DFT results

When a slab model of the antipolar orthorhombic Pbca ZrO2 (100) surface (free-standing, 6 cation layers) (indexed on a 10.1 × 5.3 × 5.1 Å cell, with 2 H2O taken up on each face per 27 Å² cell) is calculated with HSE06 on r2SCAN+rVV10 geometries (remark: not checked against measurements; the bare film is only metastable; sensitive to the arrangement of H), the ionization energy shift with respect to the bare film (referenced to the bulk band edge, average of both faces) is -0.41 eV.